Calculated properties

At the r2SCAN+rVV10 level, an interstitial bromine atom in mercury beryllium telluride Hg2BeTe3 (Cmc21) (remark: may include the filling of a band, with the framework broken) shows a Br binding energy (one added atom) of -1.37 eV. According to DFT-r2SCAN, an interstitial bromine atom in Fe2Sr2OSe2F2 (I4/mmm) (remark: with one Se atom pushed out of its site, with the framework broken) has a Br binding energy (one added atom) of -2.33 eV. According to DFT-r2SCAN, interstitial Br in GaSi3C3N (Pm) (remark: with the framework broken) has a Br binding energy (one added atom) of -10.47 eV.